First-principles data

According to r²SCAN+rVV10, rhombohedral PbSnSe$_{2}$ (R-3m, #166) has a modulus of elasticity in shear of 32 GPa and a Young's modulus of elasticity of 80 GPa.